Simulation summary

We ran r²SCAN and r²SCAN+rVV10 on CuInSiTe₄ [I4̄] and found that its low-frequency dielectric constant is 11.8.

We ran r²SCAN+U and HSE06 on La₂FeGaO₆ [P2₁/c] and found that its low-frequency dielectric constant is 29.3.